Simulation summary

HSE06 on r2SCAN+rVV10 geometries predicts that Ce-substituted HfO2 with the tetragonal P42/nmc structure and an Ce cation fraction of 6.25% (clamped to the polar phase's (111) plane at -2% biaxial strain, in its own lowest orientation, one quasi-random Hf30Ce2O64 cell) (remark: not checked against measurements; the tetragonal cell is distorted, and is tetragonal only on average) has a calculated band gap Eg (counting any defect levels) of 4.00 eV.
transition-state theory on rev-vdW-DF2//r2SCAN+rVV10 predicts that H2 adsorbed on a full inhibitor layer of 2,2,6,6-tetramethyl-3,5-heptanedione (enol) (bound by Hthd + OH* → C11H19O2* + H2O; 1.4 per nm²) on a-SiO2 slab with 4.1 surface OH per nm² (1.45 nm² cell, gas at 10 Pa) (remark: r2SCAN+rVV10 missed its lab check on layers' densities and losses; one patch of a glass that a learned potential made; the reference surface relaxed to a lower form; the slab has a lower form) has a log10 of the equilibrium fractional coverage by the intact molecule at 250 °C, ignoring reactions of -8.7.
RPBE//rev-vdW-DF2 predicts that cyclo[CH(SiCl3)CHCHCHCH]_ads → cyclo[CH(SiCl2)CHCHCHCH]_ads + Cl_ads at the Co/Si-terminated CoSi(100) surface (remark: not checked against measurements) has a surface reaction energy ΔE, each adsorbate in its own cell of -0.80 eV.
r2SCAN gives oxygen vacancy (V_O) in the vicinity of the HfO2/Si(001) interface (5.2 Å into the amorphous HfO2 from interface 2, the lower (001) face of Si against HfO2, at a site bonded to 3 Hf, Fermi level at the VBM of Si, against O2 molecules) (remark: one site in one model; the defect moves or rebonds away from this site; a nearby site is lower; a lower structure may be missing; not checked against measurements) a formation energy of the +2 charge state of 4.53 eV.
PBE0-D3(BJ)//ωB97X-D3(BJ) gives gaseous WF2Cl2⁻ (doublet, anion of: dichlorodifluorotungsten) a quartet–doublet electronic energy gap (EQ − ED) of 0.01 eV.
r2SCAN+rVV10//rev-vdW-DF2 predicts that the cyclic adsorbate cyclo[C(CH2)CHCHCHCH] on an Ir(111) slab (remark: the same calculation in rev-vdW-DF2 missed its lab check) has an adsorbate binding energy (negative = attractive) of -4.30 eV and a formation energy with CH4(g) and H2(g) as reference states of 4.54 eV.
RPBE gives the rock-salt TiC(001) / bcc Mo(110) junction (listed from the bottom up, matched at 5:7 surface cells, strained by up to 1.5%, each crystal's close-packed rows turned from the last one's by 9°) (remark: the same calculation in r2SCAN missed its lab check; an idealized interface) a work of adhesion between TiC (bottom) and Mo (top) of 2.92 J/m^2.
B2GP-PLYP-D3(BJ)//ωB97X-D3(BJ) predicts that gaseous IrF4⁺ (triplet, cation of: iridium tetrafluoride) (remark: a ground state's spin is unsure) has an electronic energy of the S = 2 state relative to the S = 1 state of 0.28 eV and a singlet energy relative to the triplet (without ZPE) of 0.41 eV.
HSE06 on r2SCAN+rVV10 geometries gives Ce-substituted Pca2₁ ZrO2, 6.25% of cation sites ((111) film at -2% biaxial strain, one quasi-random Zr30Ce2O64 cell, uniform polarization reversal with oxygen crossing the cation planes, through Pbcm) a calculated band gap Eg (at the transition state) of 4.10 eV.
r2SCAN ΔSCF on r2SCAN+rVV10 geometries predicts that an F atom (bonded to Al of the surface; one of 2 alike) of reacted SiF2 (split into Si (on O) and 2 × F (on Al)) on clean (0001)-oriented α-Al2O3 surface (coverage 0.73 per nm²) (remark: its lab check passed, but had no case like this; other products may be lower) has a F 1s core-electron binding energy (CEBE) from the adsorbate-free substrate's vacuum level on a scale anchored to one measured line of 688.91 eV.
r2SCAN+rVV10 predicts that Mg-substituted wurtzite Al0.67Sc0.33N, 18.8% on cation sites, with 6.25% of N sites vacant to compensate (stress-free, one quasi-random Al23Sc16Mg9N45 cell) has an average Born effective charge of Al perpendicular to the c axis of 2.54 e, a mean transverse (Born) effective charge Z*T of Al for displacement and polarization along c of 2.64 e, an average Born effective charge of Sc perpendicular to the c axis of 2.95 e, a mean transverse (Born) effective charge Z*T of Sc for displacement and polarization along c of 3.13 e, an average Born effective charge of Mg perpendicular to the c axis of 1.81 e and a mean transverse (Born) effective charge Z*T of Mg for displacement and polarization along c of 2.07 e.
RPBE on rescaled r2SCAN geometries predicts that a suspended 0.58 nm diameter [2-1-10]-oriented nanowire of MoP [P-6m2] (6 atoms per repeat, as Mo3P3, 300 K, current along the wire) (remark: not checked against measurements; functionals differ widely on its moments; its moments gain little, and may vanish with more k-points) has a conductance in the ballistic limit of 3.91 G₀, a ballistic Landauer conductance per cross-sectional area G/A of 1.12 ×10¹⁵ S/m², a per-area ballistic conductance ratio (G/A)/(G/A)_bulk of 1.85 and a bulk-normalized conductivity (CRTA, same τ as bulk) of 1.45.
transition-state theory on optB88-vdW//r2SCAN+rVV10 gives the reaction Hf(OiPr)4 → C12H27HfO4* + H* (by C-H scission; Hf(OiPr)4 = tetraisopropoxohafnium) at a full inhibitor layer of bis(dimethylamino)dimethylsilane (bound by SiMe2(NMe2)2 → SiC4H12N* + C2H6N*; 1.3 per nm²) on clean W(110) surface (1.48 nm² cell, gas at 10 Pa) (remark: not checked against measurements; an unconfirmed saddle; assumes that the H is carried off; the inhibitors move aside, over an unknown barrier; with estimated vibrations) a log10 of the site-normalized net reaction rate in s⁻¹ at 150 °C, with competing channels neglected of -8.8, a log10 of the site-normalized net reaction rate in s⁻¹ at 250 °C, with competing channels neglected of -8.4 and a log10 of the site-normalized net reaction rate in s⁻¹ at 350 °C, with competing channels neglected of -8.0.
r2SCAN ΔSCF on r2SCAN+rVV10 geometries gives a surface Cu atom (bonded to 9 Cu, and to Cl of the adsorbate; level with the adsorbate-free surface's top heavy atom; one of 3 alike) beside reacted ZnCl2 (split into ClZn (on Cu) and Cl (on Cu)) on clean Cu(111) surface (coverage 1.14 per nm²) (remark: its lab check passed, but had no case like this; other products may be lower) a Cu 2p3/2 core-level binding energy (CLBE, Fermi-level reference, aligned to one measured peak) of 932.56 eV, a Cu 2p3/2 relative binding energy (substrate line set to zero) of -0.24 eV, a Cu 2p3/2 core-level shift excluding final-state screening, relative to the same line of the substrate of -0.34 eV and a final-state term of ΔEB(Cu 2p3/2) relative to the substrate peak of 0.10 eV.
rev-vdW-DF2 gives loss of one H atom from adsorbed AlHI to the surface, forming AlI* and H*, on Al-terminated Al3Ta(110) (remark: this method missed its lab check; the top lies below the separated reactants or products) an activation energy from the adsorbed reactant of 0.49 eV.
LDA predicts that monoclinic (P21/c) HfO2 with Sc on 12.5% of the cation sites and compensating vacancies on 3.12% of the O sites (stress-free, one quasi-random Hf28Sc4O62 cell) (remark: not checked against measurements) has a shortest cell edge in the pseudocubic setting of 5.068 Å, a bpc (apc ≤ bpc ≤ cpc) of 5.119 Å and a longest edge of the pseudocubic cell of 5.217 Å.